First-principles data

crystal & symmetry & theory & remark & relative energy vs. the Pnma polymorph [meV per atom] \\
\hline
PtSi & Pm-3m & AM05 & doubtful: it includes the strain energy of another functional's geometry & 422.3 \\
NaSbO$_{3}$ & P4/mbm & BLYP & doubtful: it includes the strain energy of another functional's geometry & 29.24 \\